{"compound": "TaN", "space_group": "P-62m", "system": "Bi migration by the vacancy mechanism, on Ta's site, paired with a vacancy of Ta", "method": "optB86b-vdW on r2SCAN geometries", "remark": "not checked against measurements; may not be converged with the cell's size", "solute–vacancy binding energy (positive = attractive) [eV]": 0.06}
{"compound": "hafnium(IV) carbide", "space_group": "Fm-3m, #225", "system": "vacancy-mediated Ag diffusion, on C's site, paired with a vacancy of C", "method": "RPBE on r2SCAN geometries", "remark": "not checked against measurements", "solute–vacancy binding energy (positive = attractive) [eV]": 0.16}
{"compound": "Al3Ni2", "space_group": "P-3m1, #164", "system": "vacancy-mediated Sn diffusion, on Al's site, paired with a vacancy of Al", "method": "PBEsol on r2SCAN geometries", "remark": "not checked against measurements; the host rearranges differently round the pair and the lone vacancy; in the lowest pair an atom of Ni has filled the Al vacancy and left its own site empty", "solute–vacancy binding energy (positive = attractive) [eV]": 0.69}
{"compound": "niobium disilicide", "space_group": "P6_222, #180", "system": "vacancy-mediated Os diffusion, on Nb's site, paired with a vacancy of Nb", "method": "PBEsol on r2SCAN geometries", "remark": "not checked against measurements", "solute–vacancy binding energy (positive = attractive) [eV]": 0.42}
{"compound": "Re", "space_group": "P63/mmc", "system": "Y migration by the vacancy mechanism, on Re's site, paired with a vacancy of Re", "method": "RPBE on r2SCAN geometries", "remark": "not checked against measurements; may not be converged with the cell's size", "solute–vacancy binding energy (positive = attractive) [eV]": 1.24}
{"compound": "WSi2", "space_group": "I4/mmm", "system": "Rh migration by the vacancy mechanism, on Si's site, paired with a vacancy of Si", "method": "RPBE on r2SCAN geometries", "remark": "not checked against measurements; may not be converged with the cell's size", "solute–vacancy binding energy (positive = attractive) [eV]": 0.25}
{"compound": "Ru2Al3", "space_group": "I4/mmm", "system": "Zn migration by the vacancy mechanism, on Al's site, paired with a vacancy of Al", "method": "RPBE on r2SCAN geometries", "remark": "not checked against measurements", "solute–vacancy binding energy (positive = attractive) [eV]": 0.02}
{"compound": "titanium carbosilicide", "space_group": "P6_3/mmc, #194", "system": "vacancy-mediated vanadium diffusion, on Si's site, paired with a vacancy of Si", "method": "RPBE on r2SCAN geometries", "remark": "not checked against measurements", "solute–vacancy binding energy (positive = attractive) [eV]": -0.02}
{"compound": "niobium trialuminide", "space_group": "I4/mmm, #139", "system": "vacancy-mediated Y diffusion, on Al's site, paired with a vacancy of Al", "method": "RPBE on r2SCAN geometries", "remark": "not checked against measurements", "solute–vacancy binding energy (positive = attractive) [eV]": 0.30}
{"compound": "RhSi", "space_group": "Pnma", "system": "Ru migration by the vacancy mechanism, on Rh's site, paired with a vacancy of Rh, axes b < a < c", "method": "PBEsol on r2SCAN geometries", "remark": "not checked against measurements", "solute–vacancy binding energy (positive = attractive) [eV]": 0.05}
{"compound": "AlSc", "space_group": "Pm-3m, #221", "system": "vacancy-mediated Cr diffusion, on Al's site, paired with a vacancy of Al", "method": "PBEsol on r2SCAN geometries", "remark": "not checked against measurements", "solute–vacancy binding energy (positive = attractive) [eV]": -0.08}
{"compound": "iridium(IV) oxide", "space_group": "P4_2/mnm, #136", "system": "vacancy-mediated Mg diffusion, on Ir's site, paired with a vacancy of Ir", "method": "r²SCAN", "remark": "not checked against measurements; a structure wasn't relaxed in its final electronic state", "solute–vacancy binding energy (positive = attractive) [eV]": 0.02}
{"compound": "RuTi", "space_group": "Pm-3m", "system": "Sb migration by the vacancy mechanism, on Ti's site, paired with a vacancy of Ti", "method": "r²SCAN", "remark": "not checked against measurements", "solute–vacancy binding energy (positive = attractive) [eV]": 0.34}
{"compound": "niobium diboride", "space_group": "P6/mmm, #191", "system": "vacancy-mediated Ni diffusion, on Nb's site, paired with a vacancy of Nb", "method": "RPBE on r2SCAN geometries", "remark": "not checked against measurements", "solute–vacancy binding energy (positive = attractive) [eV]": -0.05}
{"compound": "AlNTi2", "space_group": "P6_3/mmc, #194", "system": "vacancy-mediated Ag diffusion, on Al's site, paired with a vacancy of Al", "method": "PBEsol on r2SCAN geometries", "remark": "not checked against measurements", "solute–vacancy binding energy (positive = attractive) [eV]": -0.04}
{"compound": "ZrC", "space_group": "Fm-3m", "system": "Pt migration by the vacancy mechanism, on Zr's site, paired with a vacancy of Zr", "method": "RPBE on r2SCAN geometries", "remark": "not checked against measurements", "solute–vacancy binding energy (positive = attractive) [eV]": 2.68}
{"compound": "molybdenum monophosphide", "space_group": "P-6m2, #187", "system": "vacancy-mediated La diffusion, on Mo's site, paired with a vacancy of Mo", "method": "RPBE on r2SCAN geometries", "remark": "not checked against measurements; a structure wasn't relaxed in its final electronic state", "solute–vacancy binding energy (positive = attractive) [eV]": 0.52}
{"compound": "vanadium aluminium carbide", "space_group": "P6_3/mmc, #194", "system": "vacancy-mediated Sc diffusion, on Al's site, paired with a vacancy of Al", "method": "PBEsol on r2SCAN geometries", "remark": "not checked against measurements", "solute–vacancy binding energy (positive = attractive) [eV]": 0.00}
{"compound": "ruthenium monosilicide", "space_group": "Pm-3m, #221", "system": "vacancy-mediated Sn diffusion, starting from Sn on Ru's site and a vacancy of Ru, whose lowest pair has Sn moved to Si's site", "method": "r²SCAN", "remark": "not checked against measurements; may not be converged with the cell's size; the host rearranges differently round the pair and the lone vacancy", "solute–vacancy binding energy (positive = attractive) [eV]": 0.65}
{"compound": "titanium monosilicide", "space_group": "Pnma, #62", "system": "vacancy-mediated Ir diffusion, on Si's site, paired with a vacancy of Si, axes b < c < a", "method": "PBEsol on r2SCAN geometries", "remark": "not checked against measurements", "solute–vacancy binding energy (positive = attractive) [eV]": 0.44}
{"compound": "molybdenum hemicarbide", "space_group": "Pbcn, #60", "system": "vacancy-mediated Cd diffusion, on Mo's site, paired with a vacancy of Mo, axes a < c < b", "method": "r²SCAN", "remark": "not checked against measurements", "solute–vacancy binding energy (positive = attractive) [eV]": 0.63}
{"compound": "dipalladium silicide", "space_group": "P-62m, #189", "system": "vacancy-mediated Cd diffusion, on Pd's site, paired with a vacancy of Pd", "method": "r²SCAN", "remark": "not checked against measurements", "solute–vacancy binding energy (positive = attractive) [eV]": 0.04}
{"compound": "tungsten monocarbide", "space_group": "P-6m2, #187", "system": "vacancy-mediated Ca diffusion, on W's site, paired with a vacancy of W", "method": "PBEsol on r2SCAN geometries", "remark": "not checked against measurements; may not be converged with the cell's size", "solute–vacancy binding energy (positive = attractive) [eV]": 1.54}
{"compound": "ruthenium monoaluminide", "space_group": "Pm-3m, #221", "system": "vacancy-mediated Y diffusion, on Ru's site, paired with a vacancy of Ru", "method": "optB86b-vdW on r2SCAN geometries", "remark": "not checked against measurements", "solute–vacancy binding energy (positive = attractive) [eV]": 0.16}